DFT results

r²SCAN gives triclinic KHg2F8 [P-1, no. 2] a ΔHf of -1.53 eV per atom. r²SCAN predicts that cubic K2ThNpO6 [Fm-3m, no. 225] has an electron band mass of 15.00 m₀. r²SCAN predicts that hexagonal ZrNiP [P6_3/mmc, no. 194] has an unscreened Drude plasma energy of 4.20 eV, a minimum unscreened plasma energy over polarizations of 3.93 eV, a lowest plasmon energy of 17.65 eV, a solar absorptance of an opaque sample of 52 %, a visible light transmittance of a 10 nm film of 31 % and a width of the energy range where the principal components of Re ε differ in sign of 0.00 eV. r²SCAN+rVV10 gives trigonal Rb3KNa2Bi2 [P3m1, no. 156] a density-of-states mass of conduction electrons of 0.10 m₀, a 300 K effective density of conduction-band states NC of 8.5e+17 cm^-3, a gap to the next-higher conduction band of 1.72 eV, a mh of 2.0 m₀, a valence band DOS mass of 3.1 m₀ and a hole effective density of states (Nv) at 300 K of 1.4e+20 cm^-3. r²SCAN+rVV10 gives triclinic C22H28CuN2O10 [P-1, no. 2] a total magnetic moment per atom of 0.02 μ_B/atom. r²SCAN predicts that NaHgIn [P-6m2] has a size of the In NMR quadrupolar coupling CQ of 164 MHz and a highest ν_NQR(In) of 27.3 MHz. r²SCAN gives trigonal TlAsTeO6 [P312, no. 149] an electron band mass of 0.41 m₀. r²SCAN predicts that ScRhCuZn [I-4m2] has a λ_dip (reflectance) of 600 nm and a reflectivity at the dip of 48 %. r²SCAN predicts that monoclinic YAsP4 [P2_1/m, no. 11] has a second-order elastic constant C46 of -4.6 GPa. r²SCAN predicts that tetragonal TiNb2Sn [P4/mmm, no. 123] has an electric field gradient (EFG) Vzz at titanium nuclei of -6.36 ×10²¹ V/m², a Ti quadrupolar asymmetry parameter ηQ of 0.00, a size of the Ti NMR quadrupolar coupling CQ of 38.0 MHz, a highest ν_NQR(Ti) of 8.13 MHz, an electric field gradient (EFG) Vzz at niobium nuclei of -5.17 ×10²¹ V/m² and a Nb quadrupolar asymmetry parameter ηQ of 0.89. r²SCAN+rVV10 predicts that monoclinic Ag3NpI2Br6 [C2/m, no. 12] has a size of the spin moment per neptunium atom with spin-orbit interaction included of 2.83 Bohr magnetons. r²SCAN predicts that trigonal BaCaZn2Ge2 [P-3m1, no. 164] has a resistivity × MFP, worst axis of 202 ×10⁻¹⁶ Ω m². r²SCAN+rVV10 gives tetragonal CuZn2SnSe4 [I-42m, no. 121] a Fermi-level DOS projected onto Cu 3d orbitals (per eV per Cu atom) of 0.20, a Fermi-level DOS projected onto Zn 3d orbitals (per eV per Zn atom) of 0.008, a Fermi-level DOS projected onto Sn 5s orbitals (per eV per Sn atom) of 0.72, a Fermi-level DOS projected onto Sn 5p orbitals (per eV per Sn atom) of 0.049 and a Fermi-level DOS projected onto Se 4p orbitals (per eV per Se atom) of 0.45. r²SCAN+rVV10 gives monoclinic Pd2IrSe6 [C2/m, no. 12] a second-order elastic constant C46 of 8.3 GPa. r²SCAN predicts that tetragonal La2Pt2Au [P4/mbm, no. 127] has a real part of the relative permittivity at 633 nm of -1.9 and an ε″(633 nm) of 13. r²SCAN+rVV10 gives monoclinic Ho4OsBr4 [C2/c, no. 15] a ΔHf of -1.49 eV per atom. r²SCAN gives orthorhombic Ca2AuZn5 [Cmcm, no. 63] a ΔHf of -0.39 eV per atom. r²SCAN gives orthorhombic LuNiSn [Pnma, no. 62] a number of electrons in occupied 5d states per Lu atom of 2.2, a DOS-weighted average of E − EF over occupied Lu 5d states of -2.67 eV, a number of electrons in occupied 4f states per Lu atom of 14, a DOS-weighted average of E − EF over occupied Lu 4f states of -5.06 eV, a number of electrons in occupied 3d states per Ni atom of 8.9 and a DOS-weighted average of E − EF over occupied Ni 3d states of -1.82 eV. r²SCAN gives pyrite-type platinum diphosphide [Pa-3, no. 205] a second-order elastic constant C11 of 436 GPa, a second-order elastic constant C12 of 69.5 GPa and a second-order elastic constant C44 of 107 GPa. r²SCAN gives tetragonal La3MgSn12 [P4/mmm, no. 123] a N(EF) of 0.54 per eV per atom. r²SCAN predicts that tetragonal Sc3MgAl12 [P4/mmm, no. 123] has a resistivity × MFP, worst axis of 18.6 ×10⁻¹⁶ Ω m². r²SCAN predicts that monoclinic Hf2CoIn [C2/m, no. 12] has a volume of 19.3 A^3/atom. r²SCAN gives triclinic BaCuIrO5 [P-1, no. 2] a size of the spin moment per copper atom with spin-orbit interaction included of 0.36 Bohr magnetons and a net spin moment μS from a spin-orbit calculation of 0.42 μB per formula unit. r²SCAN predicts that Sr4Ta2O9 [P63/m] has a bulk modulus of 95 GPa. HSE gives cubic LiHoAuAl [F-43m, no. 216] (remark: 4f levels left out) a computed Eg^dir of 1.46 eV, a computed band-gap energy (incl. SOC) of 0.46 eV and a computed direct band gap with SOC of 1.40 eV. r²SCAN+U gives trigonal CoCrO4H2 [P-3m1, no. 164] an O–H nearest-neighbor distance of 1.19 Å, a Co–O nearest-neighbor distance of 1.92 Å and a Cr–O nearest-neighbor distance of 1.97 Å. r²SCAN predicts that orthorhombic Ca2Cu4Ga3 [Cmce, no. 64] has a resistivity × MFP, worst axis of 15.3 ×10⁻¹⁶ Ω m². r²SCAN gives hexagonal Sc2In [P-62m, no. 189] a ⟨V_Bader⟩(Sc) of 15.6 Å³ and a ⟨V_Bader⟩(In) of 39.7 Å³. r²SCAN+rVV10 gives orthorhombic Cs2WS4 (cesium tetrathiotungstate) [Pnma, no. 62] an average Cs Bader charge of 0.83 e, an average W Bader charge of 1.82 e and an average S Bader charge of -0.87 e. r²SCAN predicts that monoclinic PdAs4 [P2_1/c, no. 14] has an interband part of Im ε(ω) at a photon energy of 0.5 eV of 32, an interband part of Im ε(ω) at a photon energy of 0.75 eV of 20, an interband part of Im ε(ω) at a photon energy of 1 eV of 19, an interband part of Im ε(ω) at a photon energy of 1.25 eV of 16, an interband part of Im ε(ω) at a photon energy of 1.5 eV of 16 and an interband part of Im ε(ω) at a photon energy of 2 eV of 13. r²SCAN predicts that tetragonal Ba2Ag4Zn3In [P-4m2, no. 115] has a shear modulus of 10.7 GPa, a modulus of elasticity of 30.1 GPa, a Poisson's coefficient ν of 0.40, a calculated density of 6.98 g cm⁻³, a bulk modulus of 50.7 GPa and a Ranganathan–Ostoja-Starzewski anisotropy index of 3.9. r²SCAN predicts that monoclinic Y2Rh2Sn [C2/c, no. 15] has a Fermi-level DOS including spin-orbit effects of 0.70 per eV per atom.